{"compound": "gas-phase dissociation Zr(vinyl)(OMe)3 → Zr(OMe)3 + C2H3", "method": "ωB97M-V//ωB97X-D3(BJ)", "remark": "not checked against measurements", "bond dissociation energy at 0 K [eV]": 3.44}
{"compound": "amorphous In-Ga-Zn oxide (In:Ga:Zn = 2:1:2)", "system": "In atom (bonded to 5 O; to 6 O without the defect; 2.37 Å from the defect) at an O vacancy holding one H (charge +1; as H on metal; the missing O was bonded to 3 In and 1 Ga; nearest metals Ga at 1.8 Å, In at 2.4 Å, In at 2.5 Å, In at 2.5 Å and Ga at 3.6 Å)", "method": "HSE06 on r2SCAN geometries", "remark": "such values missed their lab check, which had only other elements; a learned potential made the glass", "quadrupole coupling C_Q of ¹¹⁵In [MHz]": 121}